At the r²SCAN+rVV10 level, rutile-phase TiO<sub>2</sub> containing 4 Ga in place of Ti and 2 vacant O sites per 8 formula units (most stable configuration found, fully relaxed cell, P1 symmetry) (remark: not checked against measurements; the rutile cell is probably only metastable) shows an O contribution to the valence band maximum of 0.98, a Ti contribution to the conduction band minimum of 0.77, a Ga contribution to the conduction band minimum of 0.13 and an O contribution to the conduction band minimum of 0.09. According to r²SCAN+rVV10, rutile-phase TiO<sub>2</sub> with 1 substitutional Zr on the Ti sublattice per 8-formula-unit supercell ((101) film coherently strained to IrO<sub>2</sub>, space group P-1) (remark: not checked against measurements; for one orientation of the dopants) has an O contribution to the valence band maximum of 0.98 and a Ti contribution to the conduction band minimum of 0.94. At the r²SCAN+rVV10 level, perovskite (CaTiO<sub>3</sub>)_8 containing 1 substitutional Si at Ti positions (P-1, stress-free) (remark: not checked against measurements) shows an O contribution to the valence band maximum of 0.95, a Ti contribution to the conduction band minimum of 0.94 and an O contribution to the conduction band minimum of 0.05. According to r²SCAN+rVV10, (V, N) co-doped rutile TiO<sub>2</sub> with 1 V replacing Ti and 1 N replacing O in 8 formula units (lowest-energy arrangement identified, zero stress, space group Cm (No. 8)) (remark: not checked against measurements) has an O contribution to the valence band maximum of 0.82, a N contribution to the valence band maximum of 0.09, a V contribution to the valence band maximum of 0.05, a V contribution to the conduction band minimum of 0.51, a Ti contribution to the conduction band minimum of 0.41 and an O contribution to the conduction band minimum of 0.07.